Relaxed structures from a DFT study of Zn on Al's site at the As core of the 30° Shockley partial in AlAs (F-43m)

They can include metastable forms and reference structures, such as a clean host or a free molecule. Learned potentials proposed many of the starting structures, and made any amorphous part.

The defect in the dipole's cell (Al287As288Zn, charge -1), relaxed in r2SCAN:
576
Lattice="21.4726 -19.6914 0.9582 20.3661 19.6914 -0.876 0 0 16.0645" pbc="T T T"
As 12.512 9.419 -0.376
Al 14.849 10.229 -0.254
Al 28.769 10.24 -0.314
As 17.217 6.142 -0.206
As 24.186 6.131 -0.177
Al 26.498 6.947 -0.232
Al 19.541 6.952 -0.173
As 19.514 9.409 -0.187
As 26.466 9.402 -0.235
Al 21.835 10.225 -0.182
As 14.877 12.693 -0.228
Al 17.211 13.51 -0.153
Al 24.15 13.502 -0.176
Al 24.256 3.675 -0.12
As 21.835 12.681 -0.146
As 17.277 15.97 -0.063
As 24.173 15.953 -0.1
Al 15.241 0.417 0.031
Al 22.066 0.4 0.027
Al 19.613 16.806 -0.04
As 13.006 -0.459 0.113
Al 26.907 -2.862 0.223
Al 13.006 -2.92 0.274
As 29.341 -6.951 0.383
As 31.691 -3.597 0.37
Al 10.743 -6.308 0.458
Al 31.67 -6.082 0.474
As 10.777 -3.904 0.463
As 8.4 -7.013 0.594
Al 6.101 -2.876 0.705
Al 34.047 -2.819 0.827
As 6.162 -0.438 0.858
Al 3.943 0.426 0.954
As 41.28 -0.422 1.067
Al 38.983 0.409 1.131
As 34.211 -0.375 1.226
As 4.252 2.878 1.215
Al 6.624 3.67 1.319
As 6.654 6.145 1.376
Al 34.546 3.749 1.476
As 34.586 6.198 1.511
As 32.237 3.02 1.634
Al 8.997 6.935 1.559
Al 11.346 10.268 1.609
As 9.584 -0.595 1.737
As 11.436 2.814 1.673
As 13.706 6.139 1.709
Al 29.955 7.009 1.656
As 29.938 9.454 1.675
Al 13.75 3.676 1.783
Al 27.723 3.682 1.827
As 20.707 6.134 1.842
As 27.663 6.143 1.769
Al 23.025 6.949 1.832
Al 16.036 6.954 1.789
As 16.023 9.415 1.766
As 22.995 9.406 1.822
Al 18.351 10.23 1.82
Al 25.31 10.224 1.781
As 25.303 12.677 1.814
As 30.079 -0.429 1.918
As 18.456 2.862 1.891
As 25.42 2.858 1.893
Al 20.774 3.677 1.902
As 18.367 12.69 1.857
Al 20.691 13.512 1.873
Al 23.069 16.81 1.937
As 23.254 -0.421 2.037
Al 11.767 0.383 2.033
Al 25.56 0.402 2.003
As 20.745 15.971 1.96
As 16.304 -0.413 2.099
Al 18.605 0.409 2.053
As 18.762 -16.818 2.209
Al 21.081 -15.991 2.173
As 21.147 -13.528 2.249
As 21.078 -3.692 2.179
Al 16.432 -2.87 2.207
Al 23.395 -2.876 2.182
Al 16.529 -12.691 2.308
Al 23.473 -12.713 2.26
As 16.531 -10.235 2.331
As 23.493 -10.249 2.284
Al 18.845 -9.422 2.286
Al 25.82 -9.432 2.328
As 18.822 -6.964 2.267
As 25.811 -6.97 2.297
Al 14.177 -6.162 2.347
Al 21.138 -6.149 2.25
As 14.135 -3.704 2.303
As 28.097 -3.689 2.271
Al 30.421 -2.831 2.306
Al 32.213 0.668 2.301
Al 28.139 -6.147 2.367
Al 9.563 -2.977 2.375
As 30.496 -10.275 2.469
Al 11.894 -9.449 2.463
As 11.878 -7.003 2.493
As 32.84 -6.943 2.513
Al 7.242 -6.181 2.612
Al 35.185 -6.157 2.728
As 7.254 -3.739 2.668
Zn 7.502 0.433 2.742
As 35.241 -3.696 2.816
Al 37.597 -2.885 2.911
As 2.853 -0.42 2.977
Al 0.565 0.416 3.034
As 37.819 -0.43 3.116
Al 35.518 0.373 3.215
As 7.828 2.827 3.296
As 35.666 2.856 3.444
Al 33.433 6.996 3.539
Al 10.155 3.601 3.601
As 10.19 6.089 3.593
As 12.516 9.424 3.641
Al 31.144 3.824 3.674
As 31.103 6.257 3.661
Al 12.511 6.948 3.694
Al 28.78 10.251 3.697
As 14.94 2.859 3.831
As 28.888 2.859 3.824
As 17.211 6.134 3.812
As 24.192 6.136 3.837
Al 19.537 6.949 3.844
Al 26.503 6.96 3.781
As 19.516 9.409 3.829
As 26.472 9.416 3.779
Al 14.849 10.238 3.763
Al 21.838 10.229 3.834
As 14.871 12.703 3.791
Al 24.167 13.516 3.837
As 21.947 2.858 3.919
Al 17.27 3.675 3.881
Al 24.255 3.678 3.893
As 21.849 12.688 3.869
Al 17.205 13.513 3.867
As 24.224 15.975 3.915
As 26.687 -0.421 4.045
Al 22.092 0.403 4.034
Al 28.992 0.381 3.963
As 17.261 15.973 3.962
Al 19.594 16.805 3.979
As 19.794 -0.419 4.053
Al 15.072 0.409 4.073
As 22.228 -16.812 4.174
Al 17.603 -15.996 4.231
Al 24.567 -15.994 4.185
As 17.605 -3.695 4.21
As 24.574 -3.696 4.213
Al 19.911 -2.874 4.178
Al 26.896 -2.869 4.247
As 12.741 -0.425 4.181
As 17.67 -13.53 4.3
As 24.633 -13.528 4.269
Al 19.987 -12.709 4.264
Al 26.968 -12.71 4.333
As 20.002 -10.245 4.291
As 26.996 -10.241 4.349
Al 22.324 -9.429 4.288
As 15.353 -6.974 4.339
As 22.306 -6.968 4.267
Al 17.66 -6.152 4.277
Al 24.63 -6.154 4.291
Al 12.947 -2.878 4.296
As 13.07 -10.254 4.439
Al 15.375 -9.428 4.351
As 29.345 -6.945 4.399
As 31.706 -3.587 4.382
Al 29.332 -9.423 4.453
Al 10.685 -6.137 4.483
Al 31.675 -6.076 4.487
As 10.636 -3.651 4.487
As 8.393 -6.99 4.604
Al 6.176 -2.86 4.728
Al 34.086 -2.85 4.83
As 6.431 -0.418 4.818
Al 32.282 0.667 4.891
Al 4.123 0.401 4.955
As 41.217 -0.422 5.095
Al 38.923 0.412 5.166
As 4.278 2.87 5.221
As 34.422 -0.442 5.259
Al 6.633 3.685 5.262
As 6.662 6.153 5.39
Al 34.57 3.753 5.477
As 34.595 6.201 5.529
Al 9.004 6.939 5.562
Al 11.346 10.271 5.624
As 11.39 2.795 5.7
As 32.281 2.998 5.653
As 13.694 6.122 5.729
Al 29.95 7.018 5.685
As 29.936 9.46 5.693
Al 13.728 3.653 5.808
Al 27.714 3.686 5.816
As 27.659 6.147 5.782
Al 16.027 6.945 5.805
Al 23.026 6.947 5.846
As 16.019 9.408 5.78
As 22.993 9.403 5.838
Al 18.349 10.226 5.834
Al 25.308 10.217 5.798
As 25.296 12.669 5.834
As 18.461 2.862 5.904
As 25.411 2.859 5.906
Al 20.778 3.676 5.917
As 20.709 6.133 5.857
As 18.368 12.686 5.869
Al 20.693 13.511 5.884
Al 23.07 16.814 5.934
As 16.322 -0.42 6.049
As 30.276 -0.363 5.961
Al 18.618 0.408 6.035
Al 25.527 0.402 6.034
As 20.748 15.971 5.966
As 23.23 -0.424 6.065
As 18.747 -16.816 6.226
Al 21.069 -15.989 6.188
As 21.075 -3.693 6.202
Al 16.434 -2.876 6.206
Al 23.391 -2.878 6.202
As 21.142 -13.526 6.265
Al 16.535 -12.688 6.323
Al 23.468 -12.704 6.273
As 23.493 -10.241 6.3
Al 18.847 -9.421 6.305
Al 25.822 -9.424 6.346
As 18.821 -6.964 6.288
As 25.819 -6.96 6.313
Al 14.182 -6.169 6.346
Al 21.137 -6.151 6.269
As 14.138 -3.713 6.279
As 28.122 -3.667 6.284
Al 30.451 -2.794 6.319
Al 11.642 0.394 6.261
As 16.533 -10.232 6.352
Al 11.894 -9.452 6.445
As 11.881 -7.007 6.436
Al 28.15 -6.132 6.382
As 30.498 -10.272 6.484
As 32.837 -6.941 6.531
Al 7.238 -6.212 6.638
Al 9.533 -3.005 6.624
As 7.23 -3.772 6.72
Al 35.181 -6.155 6.755
As 35.228 -3.694 6.858
Al 37.581 -2.877 6.939
As 2.864 -0.411 6.924
Al 7.338 0.426 6.945
Al 0.573 0.419 7.007
As 37.769 -0.419 7.174
As 9.527 -0.6 7.254
Al 35.469 0.433 7.304
As 7.774 2.853 7.31
As 35.665 2.892 7.473
Al 10.155 3.602 7.634
As 10.171 6.086 7.61
Al 33.427 7.003 7.553
Al 31.122 3.76 7.665
As 31.112 6.211 7.666
Al 12.503 6.942 7.709
As 12.512 9.419 7.656
Al 28.77 10.236 7.717
As 14.963 2.86 7.843
As 28.854 2.884 7.829
As 17.216 6.142 7.827
Al 26.499 6.947 7.8
As 19.515 9.41 7.846
As 26.466 9.402 7.796
Al 14.849 10.23 7.778
Al 21.836 10.226 7.85
As 14.877 12.694 7.804
Al 29.027 0.434 7.913
As 21.945 2.856 7.938
Al 17.281 3.686 7.893
Al 24.256 3.675 7.912
As 24.186 6.131 7.855
Al 19.541 6.952 7.859
As 21.837 12.683 7.886
Al 17.211 13.511 7.879
Al 24.152 13.503 7.854
As 24.173 15.96 7.932
As 26.726 -0.412 8.032
As 17.276 15.97 7.97
Al 19.611 16.807 7.992
As 12.986 -0.459 8.148
As 19.757 -0.416 8.076
Al 15.23 0.416 8.065
Al 22.066 0.4 8.059
As 22.232 -16.811 8.181
Al 24.569 -15.989 8.182
As 17.588 -3.69 8.228
As 24.583 -3.691 8.226
Al 19.898 -2.872 8.195
Al 17.61 -15.989 8.255
As 17.673 -13.525 8.319
As 24.631 -13.525 8.278
Al 19.989 -12.706 8.282
Al 26.967 -12.714 8.346
As 20.006 -10.244 8.308
Al 22.327 -9.427 8.306
As 22.311 -6.967 8.283
Al 17.65 -6.148 8.294
Al 24.635 -6.15 8.306
Al 13.011 -2.922 8.306
Al 26.907 -2.862 8.255
As 26.995 -10.245 8.366
Al 15.364 -9.424 8.367
As 15.338 -6.967 8.358
As 29.341 -6.949 8.416
As 31.691 -3.597 8.403
As 13.05 -10.233 8.454
Al 29.33 -9.427 8.468
Al 10.744 -6.305 8.492
Al 31.67 -6.081 8.506
As 10.776 -3.895 8.494
As 8.402 -7.016 8.623
Al 6.107 -2.897 8.741
Al 34.047 -2.819 8.859
As 6.151 -0.427 8.896
Al 3.911 0.439 8.993
As 41.276 -0.422 9.101
Al 38.979 0.41 9.164
As 4.237 2.885 9.244
As 34.21 -0.375 9.257
Al 6.601 3.681 9.309
As 6.653 6.146 9.411
Al 34.546 3.748 9.508
As 34.586 6.197 9.542
Al 8.999 6.932 9.588
Al 11.345 10.265 9.642
As 11.437 2.818 9.698
As 32.237 3.02 9.666
As 13.704 6.138 9.741
Al 29.956 7.007 9.688
As 29.94 9.451 9.706
As 9.593 -0.614 9.786
Al 13.758 3.677 9.816
As 27.663 6.142 9.801
Al 16.036 6.954 9.822
As 16.022 9.414 9.799
Al 25.309 10.22 9.813
As 25.301 12.675 9.846
As 18.456 2.862 9.923
As 25.42 2.858 9.925
Al 20.774 3.677 9.934
Al 27.724 3.682 9.859
As 20.707 6.133 9.874
Al 23.025 6.948 9.864
As 22.994 9.405 9.854
Al 18.35 10.229 9.852
As 18.366 12.689 9.889
Al 20.69 13.511 9.905
As 30.079 -0.43 9.951
Al 25.56 0.402 10.035
As 20.742 15.97 9.993
Al 23.064 16.805 9.97
As 16.303 -0.415 10.128
As 23.254 -0.421 10.068
Al 11.782 0.401 10.081
Al 18.605 0.408 10.083
As 18.761 -16.817 10.242
Al 21.079 -15.989 10.204
As 21.079 -3.692 10.211
Al 16.435 -2.872 10.238
Al 23.395 -2.876 10.214
As 21.145 -13.527 10.281
Al 16.529 -12.691 10.339
Al 23.47 -12.711 10.291
As 23.491 -10.247 10.317
Al 18.846 -9.423 10.317
As 18.822 -6.965 10.298
As 25.81 -6.969 10.331
Al 21.139 -6.15 10.282
As 14.138 -3.707 10.334
As 28.096 -3.689 10.304
Al 30.42 -2.831 10.339
Al 32.212 0.668 10.333
As 16.532 -10.236 10.362
Al 25.818 -9.43 10.362
Al 14.18 -6.165 10.379
Al 28.139 -6.147 10.4
Al 9.565 -3.015 10.424
As 30.495 -10.278 10.502
Al 11.895 -9.452 10.493
As 11.881 -7.005 10.523
As 32.839 -6.946 10.546
Al 7.243 -6.204 10.643
As 7.255 -3.756 10.7
Al 35.183 -6.159 10.76
As 35.239 -3.698 10.848
Al 7.498 0.412 10.778
Al 37.594 -2.886 10.943
As 2.842 -0.423 11.013
As 37.814 -0.431 11.148
Al 0.552 0.417 11.069
Al 35.515 0.373 11.247
As 7.818 2.824 11.309
As 35.665 2.856 11.477
Al 10.187 3.586 11.644
As 10.18 6.074 11.626
Al 33.433 6.994 11.571
Al 31.143 3.823 11.707
As 31.103 6.256 11.694
Al 12.508 6.938 11.728
As 12.512 9.416 11.673
Al 28.781 10.245 11.729
As 17.211 6.133 11.844
Al 26.503 6.958 11.813
As 26.472 9.414 11.811
Al 14.846 10.234 11.796
As 14.868 12.699 11.823
As 14.942 2.857 11.864
As 28.887 2.859 11.856
Al 17.273 3.674 11.913
Al 24.256 3.678 11.925
As 24.192 6.135 11.869
Al 19.537 6.949 11.876
As 19.516 9.408 11.861
Al 21.838 10.228 11.867
As 21.849 12.688 11.902
Al 17.203 13.511 11.899
Al 24.168 13.512 11.872
As 24.221 15.974 11.948
Al 28.991 0.381 11.996
As 21.947 2.858 11.951
As 17.258 15.971 11.994
Al 19.59 16.804 12.012
As 19.796 -0.419 12.082
As 26.687 -0.421 12.077
Al 15.08 0.407 12.105
Al 22.093 0.403 12.065
As 22.224 -16.812 12.207
Al 24.559 -15.989 12.22
As 17.607 -3.696 12.242
As 24.573 -3.696 12.245
Al 19.912 -2.875 12.21
As 12.748 -0.429 12.216
Al 17.602 -15.996 12.264
As 17.669 -13.53 12.333
As 24.628 -13.526 12.303
Al 19.985 -12.708 12.297
As 20.001 -10.245 12.324
Al 22.322 -9.429 12.321
As 22.305 -6.968 12.3
Al 17.661 -6.153 12.308
Al 24.629 -6.154 12.324
Al 12.954 -2.884 12.328
Al 26.896 -2.869 12.279
Al 26.963 -12.712 12.369
As 26.995 -10.244 12.382
Al 15.376 -9.429 12.382
As 15.354 -6.976 12.371
As 29.344 -6.948 12.432
As 31.705 -3.589 12.414
As 13.07 -10.256 12.47
Al 29.331 -9.426 12.486
Al 10.691 -6.149 12.516
Al 31.674 -6.078 12.52
As 10.646 -3.662 12.526
As 8.397 -6.997 12.638
Al 6.18 -2.897 12.757
Al 34.084 -2.851 12.862
As 6.442 -0.434 12.854
Al 32.281 0.667 12.924
Al 4.101 0.405 12.986
As 41.208 -0.423 13.128
Al 38.916 0.413 13.198
As 34.42 -0.443 13.292
As 4.271 2.866 13.254
Al 6.622 3.667 13.325
As 6.663 6.137 13.417
Al 34.569 3.753 13.509
As 34.594 6.202 13.562
Al 9.004 6.93 13.602
As 11.395 2.787 13.742
As 32.28 2.998 13.686
Al 29.949 7.017 13.718
As 29.936 9.459 13.728
Al 11.345 10.267 13.657
Al 13.734 3.652 13.843
Al 27.714 3.686 13.848
As 13.693 6.12 13.762
As 27.658 6.146 13.814
Al 16.027 6.944 13.838
As 16.018 9.407 13.812
Al 25.308 10.216 13.83
As 18.463 2.862 13.936
As 25.411 2.859 13.938
Al 20.779 3.677 13.949
As 20.709 6.133 13.889
Al 23.027 6.947 13.878
As 22.993 9.403 13.87
Al 18.348 10.225 13.867
As 18.367 12.685 13.9
As 25.296 12.668 13.868
Al 20.691 13.51 13.917
As 30.275 -0.364 13.993
As 20.747 15.969 13.997
Al 23.068 16.811 13.973
As 16.33 -0.421 14.079
As 23.23 -0.424 14.097
Al 18.623 0.408 14.066
Al 25.527 0.402 14.066
Al 21.068 -15.988 14.225
As 21.075 -3.693 14.234
Al 16.435 -2.877 14.238
Al 23.39 -2.877 14.235
As 18.746 -16.816 14.259
As 21.14 -13.525 14.298
Al 23.466 -12.704 14.31
As 23.492 -10.241 14.333
Al 18.846 -9.421 14.338
As 18.82 -6.963 14.321
As 25.819 -6.96 14.346
Al 21.136 -6.15 14.302
As 14.14 -3.715 14.313
As 28.122 -3.667 14.316
Al 11.65 0.382 14.301
Al 16.534 -12.688 14.356
As 16.533 -10.232 14.385
Al 25.822 -9.425 14.379
Al 14.183 -6.171 14.379
Al 28.15 -6.133 14.415
Al 30.451 -2.795 14.351
As 30.496 -10.28 14.516
Al 11.895 -9.457 14.477
As 11.884 -7.013 14.469
As 32.836 -6.945 14.563
Al 7.239 -6.215 14.671
Al 9.538 -3.007 14.66
Al 35.179 -6.157 14.787
As 7.234 -3.776 14.755
As 35.227 -3.696 14.89
Al 37.58 -2.878 14.972
As 2.861 -0.415 14.954
Al 0.571 0.418 15.034
Al 7.361 0.42 15.015
As 37.767 -0.42 15.208
As 9.55 -0.61 15.282
Al 35.468 0.434 15.336
As 7.779 2.849 15.354
As 35.665 2.892 15.505
As 10.172 6.083 15.647
Al 33.427 7.004 15.586
Al 10.159 3.597 15.68
Al 31.122 3.76 15.698
As 31.112 6.211 15.699
Al 12.502 6.941 15.745
Al 29.027 0.434 15.946
As 14.965 2.861 15.877
As 28.854 2.884 15.862
Al 17.282 3.687 15.925
As 21.945 2.856 15.97
As 19.757 -0.416 16.109
As 26.725 -0.412 16.064
As 22.234 -16.812 16.214
Al 24.574 -15.994 16.232
Al 19.897 -2.871 16.228
Al 17.61 -15.989 16.288
As 24.633 -13.529 16.31
Al 19.988 -12.706 16.316
As 20.006 -10.244 16.34
Al 22.326 -9.427 16.339
As 22.311 -6.967 16.315
Al 17.649 -6.148 16.327
Al 24.635 -6.15 16.339
As 17.587 -3.689 16.262
As 24.582 -3.691 16.259
As 17.673 -13.525 16.352
Al 26.97 -12.721 16.381
As 26.996 -10.25 16.394
Al 15.363 -9.423 16.4
As 15.337 -6.966 16.392
As 13.049 -10.232 16.488
Al 29.33 -9.429 16.501
